Ta3ZrC4 (space group I4/mmm), neutral point defect V_Ta (site 1 of 2), 40 atoms/cell; DFT (r2SCAN); average outward movement of the atoms coordinating the defect site: 0.079 angstrom; maximum host-atom displacement Δr_max: 0.119 angstrom
UFe8Al4 (space group C2/m), neutral U-on-Fe antisite (site 1 of 2), 26-atom cell; DFT-PBEsol (remark: doubtful); average outward movement of the atoms coordinating the defect site: 0.083 angstrom; maximum host-atom displacement Δr_max: 0.269 angstrom
Al6PAs5 (space group P-4m2), neutral point defect V_Al (site 2 of 3), 48 atoms/cell; DFT-PBEsol (remark: doubtful: the cell, or its vacuum, may be too small for this result); average outward movement of the atoms coordinating the defect site: 0.247 angstrom; maximum host-atom displacement Δr_max: 0.749 angstrom
Hf3CN2 (space group P-1), neutral N-on-C antisite, 24-atom cell; DFT (r2SCAN); average outward movement of the atoms coordinating the defect site: 0.020 angstrom; maximum host-atom displacement Δr_max: 0.025 angstrom
Cu5Zr (space group P6/mmm), neutral point defect V_Cu (12-fold site), 36 atoms/cell; DFT (r2SCAN); average outward movement of the atoms coordinating the defect site: -0.041 angstrom; maximum host-atom displacement Δr_max: 0.129 angstrom
AlCu2Pt4Ru (space group P4/mmm), neutral point defect V_Cu (next to 4 Al and 8 Pt), 32 atoms/cell; DFT (r2SCAN); average outward movement of the atoms coordinating the defect site: -0.036 angstrom; maximum host-atom displacement Δr_max: 0.093 angstrom
AlPdSrBa (space group R3m), neutral point defect Ba_Sr, 28 atoms/cell; DFT (r2SCAN); average outward movement of the atoms coordinating the defect site: 0.008 angstrom; maximum host-atom displacement Δr_max: 0.030 angstrom
Pt6CrSb (space group P4/mmm), neutral point defect V_Pt (next to 8 Pt and 4 Sb), 32 atoms/cell; DFT (r2SCAN); average outward movement of the atoms coordinating the defect site: -0.060 angstrom; maximum host-atom displacement Δr_max: 0.095 angstrom
CuNaRbAs (space group P2_1/m), neutral point defect Cu_As, 32 atoms/cell; DFT (r2SCAN); average outward movement of the atoms coordinating the defect site: -0.065 angstrom; maximum host-atom displacement Δr_max: 0.402 angstrom
AgLa4Mg3 (space group P4/mmm), neutral point defect V_La (14-fold site), 32 atoms/cell; DFT-PBEsol; average outward movement of the atoms coordinating the defect site: -0.095 angstrom; maximum host-atom displacement Δr_max: 1.089 angstrom
Zn8Ag3La3 (space group C2/m), neutral point defect V_La (site 2 of 2), 28 atoms/cell; DFT (r2SCAN); average outward movement of the atoms coordinating the defect site: -0.087 angstrom; maximum host-atom displacement Δr_max: 0.277 angstrom
Al4CoRh3 (space group P4/mmm), neutral point defect Rh_Al (8-fold site), 32 atoms/cell; DFT (r2SCAN); average outward movement of the atoms coordinating the defect site: 0.049 angstrom; maximum host-atom displacement Δr_max: 0.052 angstrom
Ga4PdIr2Ba (space group R-3m), neutral point defect V_Pd, 32 atoms/cell; DFT (r2SCAN); average outward movement of the atoms coordinating the defect site: -0.058 angstrom; maximum host-atom displacement Δr_max: 0.225 angstrom
CuAgAuY3Mg3 (space group P3), neutral point defect Ag_Mg, 27 atoms/cell; DFT (r2SCAN); average outward movement of the atoms coordinating the defect site: -0.029 angstrom; maximum host-atom displacement Δr_max: 0.107 angstrom
GaAlPAs (space group P3m1), neutral Al-on-P antisite, 36-atom cell; DFT (r2SCAN); average outward movement of the atoms coordinating the defect site: 0.135 angstrom; maximum host-atom displacement Δr_max: 0.161 angstrom
MoNb4CN4 (space group P3m1), neutral point defect V_C, 40 atoms/cell; DFT (r2SCAN); average outward movement of the atoms coordinating the defect site: 0.010 angstrom; maximum host-atom displacement Δr_max: 0.045 angstrom
AuPd4Ba2Ge3 (space group P-4m2), neutral point defect V_Ge (4-fold site), 30 atoms/cell; DFT (r2SCAN); average outward movement of the atoms coordinating the defect site: 0.340 angstrom; maximum host-atom displacement Δr_max: 0.344 angstrom
Ga3In4P7 (space group Cm), neutral point defect V_In (site 1 of 4), 42 atoms/cell; DFT (r2SCAN); average outward movement of the atoms coordinating the defect site: -0.308 angstrom; maximum host-atom displacement Δr_max: 0.319 angstrom
InAgTe2 (space group P-4m2), neutral point defect V_Te, 32 atoms/cell; DFT (r2SCAN); average outward movement of the atoms coordinating the defect site: 0.047 angstrom; maximum host-atom displacement Δr_max: 0.688 angstrom
Ge7Si3C4 (space group Cm), neutral Ge vacancy (site 5 of 7), 42-atom cell; DFT (r2SCAN); average outward movement of the atoms coordinating the defect site: -0.354 angstrom; maximum host-atom displacement Δr_max: 0.420 angstrom
Ga3ZnRh4La2 (space group P-4m2), neutral point defect V_Ga (5-fold site), 30 atoms/cell; DFT (r2SCAN); average outward movement of the atoms coordinating the defect site: -0.439 angstrom; maximum host-atom displacement Δr_max: 1.261 angstrom
Ga2Sc5Te (space group Fmmm), neutral point defect V_Ga, 32 atoms/cell; DFT (r2SCAN); average outward movement of the atoms coordinating the defect site: 0.021 angstrom; maximum host-atom displacement Δr_max: 0.200 angstrom
BiInPt5 (space group P4/mmm), neutral point defect V_Pt (12-fold site), 28 atoms/cell; DFT (r2SCAN); average outward movement of the atoms coordinating the defect site: -0.049 angstrom; maximum host-atom displacement Δr_max: 0.089 angstrom
MnSc3Mg2S8 (space group R-3m), neutral point defect Mg_Sc, 28 atoms/cell; DFT (r2SCAN); average outward movement of the atoms coordinating the defect site: 0.007 angstrom; maximum host-atom displacement Δr_max: 0.079 angstrom
YAuSi (space group P63mc), neutral Si vacancy, 24-atom cell; DFT (r2SCAN); average outward movement of the atoms coordinating the defect site: 0.010 angstrom; maximum host-atom displacement Δr_max: 0.045 angstrom
AlNi9Ta2 (space group P4/mmm), neutral point defect Al_Ni (site 4 of 4), 48 atoms/cell; DFT (r2SCAN); average outward movement of the atoms coordinating the defect site: 0.033 angstrom; maximum host-atom displacement Δr_max: 0.122 angstrom
Pt5Ag6 (space group Cm), neutral Ag vacancy (site 1 of 6), 33-atom cell; DFT (r2SCAN); average outward movement of the atoms coordinating the defect site: -0.041 angstrom; maximum host-atom displacement Δr_max: 0.086 angstrom
SnGeTe2 (space group Cm), neutral Sn-on-Ge antisite (site 3 of 4), 48-atom cell; hybrid DFT (HSE06); average outward movement of the atoms coordinating the defect site: 0.089 angstrom; maximum host-atom displacement Δr_max: 0.119 angstrom
CoFe3Mn (space group I4mm), neutral point defect V_Fe (next to 4 Co and 4 Fe), 25 atoms/cell; DFT-PBEsol; average outward movement of the atoms coordinating the defect site: -0.042 angstrom; maximum host-atom displacement Δr_max: 0.051 angstrom
Ti2BiNaO6 (space group R3), neutral point defect Bi_Na, 40 atoms/cell; DFT (r2SCAN); average outward movement of the atoms coordinating the defect site: -0.058 angstrom; maximum host-atom displacement Δr_max: 0.116 angstrom
Cu2AuRh (space group P4/mmm), neutral point defect Rh_Au, 32 atoms/cell; DFT (r2SCAN); average outward movement of the atoms coordinating the defect site: -0.029 angstrom; maximum host-atom displacement Δr_max: 0.030 angstrom
MgTiIrRh (space group F-43m), neutral Mg-on-Ir antisite, 32-atom cell; DFT (r2SCAN); average outward movement of the atoms coordinating the defect site: 0.061 angstrom; maximum host-atom displacement Δr_max: 0.085 angstrom